First-principles data

[r2SCAN+rVV10] amorphous Si86Mg14 oxide (remark: a learned potential made the glass): harmonic heat capacity (500 K) = 0.983 J/(g K), harmonic heat capacity (600 K) = 1.05 J/(g K)
[r2SCAN+rVV10] amorphous Ga65Zn35 oxide (remark: a learned potential made the glass): harmonic heat capacity (500 K) = 0.579 J/(g K), harmonic heat capacity (600 K) = 0.598 J/(g K)
[DFT (r2SCAN)] W₆₄Si₃₆ metallic glass (remark: a learned potential made the glass): harmonic heat capacity (100 K) = 0.109 J/(g K), harmonic heat capacity (150 K) = 0.140 J/(g K), harmonic heat capacity (200 K) = 0.158 J/(g K), harmonic heat capacity (250 K) = 0.169 J/(g K), harmonic heat capacity (300 K) = 0.176 J/(g K), harmonic heat capacity (400 K) = 0.184 J/(g K)
[r2SCAN+rVV10] a-Hf₀.₅₆La₀.₂₇Si₀.₁₇O₁.₀₅₂N₀.₅₄₂ (remark: a learned potential made the glass): harmonic heat capacity (100 K) = 0.130 J/(g K), harmonic heat capacity (150 K) = 0.187 J/(g K), harmonic heat capacity (200 K) = 0.232 J/(g K), harmonic heat capacity (250 K) = 0.265 J/(g K), harmonic heat capacity (300 K) = 0.290 J/(g K), harmonic heat capacity (400 K) = 0.324 J/(g K)
[r2SCAN+rVV10] amorphous 75SnO₂–25In₂O₃ (mol%) (remark: a learned potential made the glass): harmonic heat capacity (500 K) = 0.430 J/(g K), harmonic heat capacity (600 K) = 0.443 J/(g K)
[r2SCAN+rVV10] amorphous 65ZrO₂–19BaO–16TiO₂ (mol%) (remark: a learned potential made the glass): harmonic heat capacity (100 K) = 0.186 J/(g K), harmonic heat capacity (150 K) = 0.280 J/(g K), harmonic heat capacity (200 K) = 0.353 J/(g K), harmonic heat capacity (250 K) = 0.405 J/(g K), harmonic heat capacity (300 K) = 0.443 J/(g K), harmonic heat capacity (400 K) = 0.491 J/(g K)
[r2SCAN+rVV10] amorphous 64.1ZrO₂–10.5Bi₂O₃–17.7TiO₂–7.7HfO₂ (mol%) (remark: a learned potential made the glass): harmonic heat capacity (100 K) = 0.161 J/(g K), harmonic heat capacity (150 K) = 0.244 J/(g K), harmonic heat capacity (200 K) = 0.309 J/(g K), harmonic heat capacity (250 K) = 0.355 J/(g K), harmonic heat capacity (300 K) = 0.389 J/(g K), harmonic heat capacity (400 K) = 0.431 J/(g K)
[DFT (r2SCAN)] Co₉₁Ta₅Zr₄ metallic glass (remark: a learned potential made the glass; some cells are partly ordered): harmonic heat capacity (500 K) = 0.366 J/(g K), harmonic heat capacity (600 K) = 0.369 J/(g K)
[r2SCAN+rVV10] amorphous 86.9Ta₂O₅–13.1SiO₂ (mol%) (remark: a learned potential made the glass): harmonic heat capacity (100 K) = 0.131 J/(g K), harmonic heat capacity (150 K) = 0.191 J/(g K), harmonic heat capacity (200 K) = 0.238 J/(g K), harmonic heat capacity (250 K) = 0.273 J/(g K), harmonic heat capacity (300 K) = 0.300 J/(g K), harmonic heat capacity (400 K) = 0.337 J/(g K)
[r2SCAN+rVV10] amorphous Ge25Ga12Se63 (remark: a learned potential made the glass): harmonic heat capacity (100 K) = 0.219 J/(g K), harmonic heat capacity (150 K) = 0.265 J/(g K), harmonic heat capacity (200 K) = 0.289 J/(g K), harmonic heat capacity (250 K) = 0.301 J/(g K), harmonic heat capacity (300 K) = 0.308 J/(g K), harmonic heat capacity (400 K) = 0.316 J/(g K)
[r2SCAN+rVV10] amorphous Ge22Sb9Te45Se24 (remark: a learned potential made the glass): harmonic heat capacity (100 K) = 0.186 J/(g K), harmonic heat capacity (150 K) = 0.212 J/(g K), harmonic heat capacity (200 K) = 0.223 J/(g K), harmonic heat capacity (250 K) = 0.229 J/(g K), harmonic heat capacity (300 K) = 0.233 J/(g K), harmonic heat capacity (400 K) = 0.237 J/(g K)
[r2SCAN+rVV10] a-Ga₃₀In₁₀Te₆₀ (remark: a learned potential made the glass): harmonic heat capacity (100 K) = 0.178 J/(g K), harmonic heat capacity (150 K) = 0.203 J/(g K), harmonic heat capacity (200 K) = 0.213 J/(g K), harmonic heat capacity (250 K) = 0.219 J/(g K), harmonic heat capacity (300 K) = 0.222 J/(g K), harmonic heat capacity (400 K) = 0.225 J/(g K)